Computed values

| formula | symmetry | case | theory | remark | result |
|---|---|---|---|---|---|
| SiO2 | P3121 | α-quartz structure, in tension along [2-1-10], other stresses relaxed | r2SCAN | past the first instability in r2SCAN | effective elastic modulus of the slowest sound wave at tensile strain ε = 30% 15.0 GPa; effective elastic modulus of the slowest sound wave at tensile strain ε = 32.5% 16.4 GPa |
| SiC | F4̄3m, #216 | Na interstitial at the Si-core 90° Shockley partial dislocation, Burgers vector 1/6⟨112⟩, line along ⟨110⟩, glide plane (111), core structure: glide set, with the double-period reconstruction, one defect per 12.3 Å of line | dielectric-dependent r2SCAN hybrid on r2SCAN geometries | the same calculation in r2SCAN missed its lab check in Si | segregation energy to the dislocation for charge state +1, sign chosen so that positive means attraction 3.23 eV |